Computed values

LaGaTe2 in P21/m by r2SCAN => volume 29.9 Å³/atom
SrAl2SiO3N2 in P212121 by r2SCAN => volume 12.6 Å³/atom
SiW (001) surface in P4/nmm by r2SCAN => surface energy 2.51 J/m2
B3V2 in Cmcm, dilute Cd impurity by r2SCAN => heat of solution of Cd on V's site 3.92 eV, heat of solution of Cd on V's site at saturation 3.92 eV, change of volume by one atom of Cd on V's site 7.2 Å³